DFT results

| crystal | theory | result |
|---|---|---|
| triclinic Mg2V2O7(001)/TiO2(100) [P42/mnm] heterojunction | r2SCAN+rVV10 with HSE06 band edges | ΔE_v (Mg2V2O7 relative to TiO2) -0.647 eV; ΔE_c (Mg2V2O7 relative to TiO2) 0.201 eV |
| cubic GaP(110)/orthorhombic perovskite BaTiO3(010) heterojunction | r2SCAN+rVV10 with HSE06 band edges | ΔE_v (GaP relative to BaTiO3) 3.26 eV; ΔE_c (GaP relative to BaTiO3) 1.96 eV |
| monoclinic ScAl3N4(010) [wurtzite (11-20)]/hexagonal InGaO3(0001) heterojunction | r2SCAN+rVV10 with HSE06 band edges | ΔE_v (ScAl3N4 relative to InGaO3) 1.79 eV; ΔE_c (ScAl3N4 relative to InGaO3) 3.53 eV |
| orthorhombic Ba3P4(010)/tetragonal SnO2(100) heterojunction | r2SCAN+rVV10 with HSE06 band edges | ΔE_v (Ba3P4 relative to SnO2) 3.25 eV; ΔE_c (Ba3P4 relative to SnO2) 1.47 eV |
| hexagonal SrCuAs(10-10)/cubic BaSnO3(100) heterojunction | r2SCAN+rVV10 with HSE06 band edges | ΔE_v (SrCuAs relative to BaSnO3) 3.52 eV; ΔE_c (SrCuAs relative to BaSnO3) 1.46 eV |
| tetragonal InGaP2(112) [zincblende (110)]/tetragonal CuInS2(110) heterojunction, coincidence cell 2 | r2SCAN+rVV10 with HSE06 band edges | ΔE_v (InGaP2 relative to CuInS2) 0.182 eV; ΔE_c (InGaP2 relative to CuInS2) 0.774 eV |
| cubic HfO2(111)/rhombohedral Ca2PI(0001) heterojunction | r2SCAN+rVV10 with HSE06 band edges | ΔE_v (HfO2 relative to Ca2PI) -1.89 eV; ΔE_c (HfO2 relative to Ca2PI) 1.22 eV |
| cotunnite-type BaH2(100)/cubic Ge(100) heterojunction | r2SCAN+rVV10 with HSE06 band edges | ΔE_v (BaH2 relative to Ge) -2.82 eV; ΔE_c (BaH2 relative to Ge) 0.393 eV |
| rhombohedral MgPdF6(0001)/quartz-type AlAsO4(0001) heterojunction | r2SCAN+rVV10 with HSE06 band edges | ΔE_v (MgPdF6 relative to AlAsO4) -2.10 eV; ΔE_c (MgPdF6 relative to AlAsO4) -4.10 eV |
| TiO2(100) [P42/mnm]/tetragonal MgF2(100) heterojunction, coincidence cell 2 | r2SCAN+rVV10 with HSE06 band edges | ΔE_v (TiO2 relative to MgF2) 2.84 eV; ΔE_c (TiO2 relative to MgF2) -3.42 eV |
| hexagonal CaIn2P2(10-10)/cubic InP(110) heterojunction | r2SCAN+rVV10 with HSE06 band edges | ΔE_v (CaIn2P2 relative to InP) 1.24 eV; ΔE_c (CaIn2P2 relative to InP) 0.994 eV |
| trigonal CaMg2As2(10-11)/cubic BaSnO3(100) heterojunction | r2SCAN+rVV10 with HSE06 band edges | ΔE_v (CaMg2As2 relative to BaSnO3) 2.70 eV; ΔE_c (CaMg2As2 relative to BaSnO3) 1.96 eV |